First-principles data

r²SCAN predicts that LAMOX (space group No. 1) has a longitudinal piezoelectric e constant maximised over direction of 2.27 C/m2, a (k_t²)_max of 19.5 %, a largest squared electromechanical coupling factor for thickness-shear vibration of 15.9 %, a maximum e<sub>31</sub>,f of a clamped film of 1.17 C/m2 and a maximum piezoelectric energy-harvesting figure of merit (FOM) of 6.6 GPa.

r²SCAN predicts that NaCa<sub>4</sub>B<sub>3</sub>O<sub>9</sub> (space group No. 40) has a longitudinal piezoelectric e constant maximised over direction of 0.94 C/m2, an absolute value of the hydrostatic piezoelectric charge coefficient of 3.0 pC/N, an effective g<sub>33</sub> along the optimum direction of 103 mV m/N, a (k_t²)_max of 3.0 %, a maximum e<sub>31</sub>,f of a clamped film of 1.94 C/m2 and a maximum piezoelectric energy-harvesting figure of merit (FOM) of 18.1 GPa.

r2SCAN+U and HSE06 predicts that Co4B6O13 (space group I-43m) has a longitudinal piezoelectric e constant maximised over direction of 0.14 C/m2, a max. longitudinal piezo coefficient d of 0.7 pC/N, a largest piezoelectric shear constant d of 1.2 pC/N, an absolute value of the hydrostatic piezoelectric charge coefficient of 0.0 pC/N, an effective g<sub>33</sub> along the optimum direction of 10.9 mV m/N and a (k_t²)_max of 0.1 %.

r2SCAN+U and HSE06 predicts that MnSiON (space group No. 29) has a longitudinal piezoelectric e constant maximised over direction of 1.54 C/m2, a max. longitudinal piezo coefficient d of 16.3 pC/N, a largest piezoelectric shear constant d of 19.6 pC/N, an absolute value of the hydrostatic piezoelectric charge coefficient of 4.0 pC/N, an effective g<sub>33</sub> along the optimum direction of 125 mV m/N and a (k_t²)_max of 14.7 %.

r2SCAN+U and HSE06 gives InAlCrF6 (space group C2) a longitudinal piezoelectric e constant maximised over direction of 0.30 C/m2, a max. longitudinal piezo coefficient d of 8.7 pC/N, a largest piezoelectric shear constant d of 18.7 pC/N, an absolute value of the hydrostatic piezoelectric charge coefficient of 7.4 pC/N, an effective g<sub>33</sub> along the optimum direction of 112 mV m/N and a (k_t²)_max of 2.0 %.

r2SCAN+rVV10 and r2SCAN gives InYTeSe (space group No. 160) a longitudinal piezoelectric e constant maximised over direction of 0.98 C/m2, a max. longitudinal piezo coefficient d of 17.1 pC/N, a largest piezoelectric shear constant d of 26.5 pC/N, an absolute value of the hydrostatic piezoelectric charge coefficient of 30.2 pC/N, an effective g<sub>33</sub> along the optimum direction of 71.8 mV m/N and a (k_t²)_max of 7.2 %.

r2SCAN+rVV10 and r2SCAN predicts that HgAg<sub>2</sub>SiTe<sub>3</sub>Se (space group No. 8) has a longitudinal piezoelectric e constant maximised over direction of 0.76 C/m2, a max. longitudinal piezo coefficient d of 51.8 pC/N, a largest piezoelectric shear constant d of 73.1 pC/N, an absolute value of the hydrostatic piezoelectric charge coefficient of 6.2 pC/N, an effective g<sub>33</sub> along the optimum direction of 320 mV m/N and a (k_t²)_max of 9.8 %.

r²SCAN predicts that Hf3Ni4Sb4 (space group I-42m) has a longitudinal piezoelectric e constant maximised over direction of 0.04 C/m2, a max. longitudinal piezo coefficient d of 0.2 pC/N, a largest piezoelectric shear constant d of 0.8 pC/N, an absolute value of the hydrostatic piezoelectric charge coefficient of 0.0 pC/N, an effective g<sub>33</sub> along the optimum direction of 1.3 mV m/N and a (k_t²)_max of 0.0 %.

r2SCAN+U and HSE06 predicts that corkite (PbFe<sub>3</sub>PO<sub>14</sub>SH<sub>6</sub>) has a longitudinal piezoelectric e constant maximised over direction of 0.45 C/m2, a max. longitudinal piezo coefficient d of 4.6 pC/N, a largest piezoelectric shear constant d of 8.8 pC/N, an absolute value of the hydrostatic piezoelectric charge coefficient of 2.4 pC/N, an effective g<sub>33</sub> along the optimum direction of 20.6 mV m/N and a (k_t²)_max of 0.6 %.

r²SCAN gives Al<sub>2</sub>SiS (space group No. 122) a longitudinal piezoelectric e constant maximised over direction of 0.19 C/m2, a max. longitudinal piezo coefficient d of 1.9 pC/N, a largest piezoelectric shear constant d of 3.8 pC/N, an absolute value of the hydrostatic piezoelectric charge coefficient of 0.0 pC/N, an effective g<sub>33</sub> along the optimum direction of 17.8 mV m/N and a (k_t²)_max of 0.2 %.

r2SCAN+rVV10 and r2SCAN gives CdHgTe<sub>2</sub> (space group No. 115) a longitudinal piezoelectric e constant maximised over direction of 0.10 C/m2, a max. longitudinal piezo coefficient d of 2.5 pC/N, a largest piezoelectric shear constant d of 4.3 pC/N, an absolute value of the hydrostatic piezoelectric charge coefficient of 0.0 pC/N, an effective g<sub>33</sub> along the optimum direction of 16.6 mV m/N and a (k_t²)_max of 0.1 %.

r²SCAN gives Ga<sub>2</sub>ZnSe<sub>3</sub>S (space group No. 1) a longitudinal piezoelectric e constant maximised over direction of 0.10 C/m2, a max. longitudinal piezo coefficient d of 1.3 pC/N, a largest piezoelectric shear constant d of 2.4 pC/N, an absolute value of the hydrostatic piezoelectric charge coefficient of 0.3 pC/N, an effective g<sub>33</sub> along the optimum direction of 16.0 mV m/N and a (k_t²)_max of 0.1 %.

r²SCAN predicts that ZrTi2O6 (space group P1) has a longitudinal piezoelectric e constant maximised over direction of 0.74 C/m2, a max. longitudinal piezo coefficient d of 3.9 pC/N, a largest piezoelectric shear constant d of 6.0 pC/N, an absolute value of the hydrostatic piezoelectric charge coefficient of 4.0 pC/N, an effective g<sub>33</sub> along the optimum direction of 10.6 mV m/N and a (k_t²)_max of 0.4 %.

r²SCAN gives GaNiNb (space group No. 216) a longitudinal piezoelectric e constant maximised over direction of 0.13 C/m2, a max. longitudinal piezo coefficient d of 0.7 pC/N, a largest piezoelectric shear constant d of 1.2 pC/N, an absolute value of the hydrostatic piezoelectric charge coefficient of 0.0 pC/N, an effective g<sub>33</sub> along the optimum direction of 2.2 mV m/N and a (k_t²)_max of 0.0 %.

r²SCAN gives AlSrSiN<sub>3</sub> (space group No. 4) a longitudinal piezoelectric e constant maximised over direction of 0.60 C/m2, a max. longitudinal piezo coefficient d of 3.2 pC/N, a largest piezoelectric shear constant d of 7.4 pC/N, an absolute value of the hydrostatic piezoelectric charge coefficient of 1.0 pC/N, an effective g<sub>33</sub> along the optimum direction of 30.3 mV m/N and a (k_t²)_max of 1.2 %.

r²SCAN predicts that TiZnSb<sub>2</sub>O<sub>6</sub> (space group No. 1) has a longitudinal piezoelectric e constant maximised over direction of 4.01 C/m2, an effective g<sub>33</sub> along the optimum direction of 220 mV m/N, a (k_t²)_max of 54.4 %, a largest squared electromechanical coupling factor for thickness-shear vibration of 62.6 %, a maximum e<sub>31</sub>,f of a clamped film of 4.64 C/m2 and a maximum piezoelectric energy-harvesting figure of merit (FOM) of 30.9 GPa.